First-principles data

Crystal	Functional	Interface energy [J/m²]
Ca contact to InP(110)	r²SCAN	-3.16